Simulation summary

HSE06-D3(BJ)//r2SCAN+rVV10 predicts that the reaction [C2H3O2]* + Mo(NtBu)2(NMe2)2 → NMe2* + [C2H3O2]Mo(NtBu)2(NMe2) (Mo(NtBu)2(NMe2)2 = bis(tert-butylimido)bis(dimethylamido)molybdenum) at a full inhibitor layer of acetic acid (bound by AcOH + NH2* → C2H3O2* + NH3; 4.3 per nm²) on amorphous Si₃N₄ surface with 4.3 NH₂ nm⁻² and 4.3 NH nm⁻² (1.16 nm² surface unit cell) (remark: not checked against measurements; its edge-sharing tetrahedra may be unusually reactive; one patch of a glass that a learned potential made; other bonds change too; the slab has a lower form) has a reaction energy before product desorption, relative to the separated reactants of 0.47 eV and a ΔE_rxn (separated reactants → separated products) of 1.37 eV. r2SCAN+rVV10 gives the reaction MoOF5* + H2 → MoHOF4* + HF on amorphous HfO₂ (6.7 OH/nm²) after dissociative adsorption of MoF₆ to MoF₅* and F* (one surface O transferred to Mo in the relaxed product) (1.19 nm² surface unit cell) (remark: not checked against measurements; one patch of a glass that a learned potential made; the precursor's own reaction is doubtful) a reaction energy before product desorption, relative to the separated reactants of 0.82 eV, a ΔE_rxn (separated reactants → separated products) of 1.54 eV, an E(separated products) − E(separated reactants), with the surface annealed of 1.31 eV and a by-product desorption energy of 0.72 eV. RPBE//rev-vdW-DF2 predicts that the elementary step NH₂* → NH* + H* on NH-precovered Ir(111) (7.8 NH/nm²) (1.03 nm² surface supercell) (remark: not checked against measurements) has a reaction energy for separately adsorbed reactants and products of 0.74 eV. optB88-vdW//r2SCAN+rVV10 gives the reaction MoCl5 → MoCl4* + Cl* at a full inhibitor layer of butylamine (bound by BuNH2 → C4H10N* + ½ H2; 5.9 per nm²), less one molecule per cell, on bare Mo(110) slab (1.54 nm² surface unit cell) (remark: not checked against measurements; other bonds change too) a reaction energy before product desorption, relative to the separated reactants of -4.78 eV. optB88-vdW//r2SCAN+rVV10 gives the reaction Mo(NtBu)2(NMe2)2 → Mo(NtBu)(NMe2)2* + NtBu* (Mo(NtBu)2(NMe2)2 = bis(tert-butylimido)bis(dimethylamido)molybdenum) at a full inhibitor layer of trimethoxy(propyl)silane (bound by Si(nPr)(OMe)3 → SiC5H13O2* + CH2O* + ½ H2; 2.0 per nm²), less one molecule per cell, on bare W(110) slab (1.48 nm² surface unit cell) (remark: not checked against measurements; the reference layer relaxed to a lower form) a reaction energy before product desorption, relative to the separated reactants of -1.03 eV. optB88-vdW//rev-vdW-DF2 gives the reaction Ti(CH3CH(CH2)CH3)Cl3* → Ti(CH3C(CH2)CH3)Cl3* + H* on Al-terminated γ-TiAl(110) (remark: this method puts whole depositions too far uphill) a reaction energy for separately adsorbed reactants and products of 0.18 eV. rev-vdW-DF2 gives the formation of Al(N(CH₃)₂)* and Cl* from Al(N(CH₃)₂)Cl* on the NiAl(110) surface terminated by aluminum and nickel (remark: this method puts whole depositions too far uphill) a reaction energy for separately adsorbed reactants and products of 0.96 eV. RPBE//rev-vdW-DF2 predicts that SiI₃N(CH₃)₂* → N(CH₃)₂* + SiI₃* on Si-terminated tetragonal MoSi₂(112) (remark: not checked against measurements) has a reaction energy for separately adsorbed reactants and products of -1.54 eV. rev-vdW-DF2 on r2SCAN+rVV10 geometries predicts that the reaction Si-F + HCl → Si-Cl + HF of one molecule with one Si-F bond in 7 at.% F-doped silica glass (SiOF) modeled as Si₃₆F₈O₆₈ (at one 1.58 Å bond selected for a low transition-state energy, attacked Si coordinated by F (1.58 Å) and three O (1.61, 1.61 and 1.61 Å), leaving F by 1 Si) (remark: the same calculation in r2SCAN+rVV10 missed its lab check on reaction energies; the glass is a bond-switching model) has an E(reacted glass) + E(gas-phase by-product) − E(pristine glass) − E(gas-phase reactant) of 0.41 eV. optB88-vdW//r2SCAN+rVV10 predicts that the reaction [C4H4N]* + HfCp(NMe2)3 → NMe2* + [C4H4N]Hf(C5H5)(NMe2)2* (HfCp(NMe2)3 = (cyclopentadienyl)tris(dimethylamido)hafnium) at a full inhibitor layer of pyrrole (bound by pyrrole → C4H4N* + ½ H2; 4.0 per nm²), less one molecule per cell, on bare Cu(111) slab (1.48 nm² surface unit cell) (remark: not checked against measurements; a product has no bond to the surface, and might desorb) has a reaction energy before product desorption, relative to the separated reactants of -1.25 eV. rev-vdW-DF2 gives ring-opening reaction of cyclo[C(CH₃)(O)CHCHCHCH]* to adsorbed CH₃C(O)CHCHCHCH over Ru(0001) (remark: not checked against measurements) a reaction energy for separately adsorbed reactants and products of -0.52 eV. HSE06-D3(BJ)//r2SCAN+rVV10 with a CCSD(T) cluster correction gives the etch step (*O)2Si(CH3)2 + HF(g) → (*O)2SiF(CH3) + CH4(g) (HF replacing CH3) on a-SiO₂ (4.1 Si-CH₃/nm²) (Si center, neighbors before reaction O (1.64 Å), O (1.65 Å), C (1.84 Å) and C (1.85 Å), scission of the 1.84 Å bond, 1.45 nm² cell) (remark: not checked against measurements; may include the release of crowding strain; one patch of a glass that a learned potential made; one site of one small amorphous model) a ΔE (separated reactants → separated products) of -2.28 eV, an energy of the adsorbed products relative to the separated reactants of -2.36 eV and a desorption energy of the gas-phase product of 0.08 eV. r2SCAN+rVV10//rev-vdW-DF2 gives the reaction CH3NH2* → CH3NH* + H* on Ni/Si-terminated NiSi(010) (axes b < a < c) (remark: not checked against measurements) a reaction energy for separately adsorbed reactants and products of -0.35 eV. rev-vdW-DF2//r2SCAN+rVV10 predicts that the reaction Et2S → C2H5S* + C2H5* (Et2S = diethyl sulfide) on TiN(100) (clean surface) (1.16 nm² surface unit cell) (remark: not checked against measurements) has an adsorbed-product state energy with respect to the isolated reactants (with annealing of the surface) of -1.25 eV. HSE06-D3(BJ)//r2SCAN+rVV10 gives the reaction As (adatom) + Ge (top layer) → As (top layer) + Ge (adatom) (an adatom's exchange into the top layer) on clean Ge(001)-(2×1) surface (surface cell area 2.56 nm²) (remark: not checked against measurements) a ΔE_rxn of -0.05 eV and a ΔEr (product at best site found) of -0.20 eV. RPBE//rev-vdW-DF2 gives the loss of one H atom from adsorbed CH₂ to the Rh(211) surface, leaving CH* and H* (remark: not checked against measurements) a reaction energy for separately adsorbed reactants and products of -0.29 eV.